DFT (r2SCAN) run on tetragonal Zn₄Te₃Se (I-42m) finished: change of the gap with temperature near 300 K at a fixed lattice, with r2SCAN's phonons = -0.292 meV/K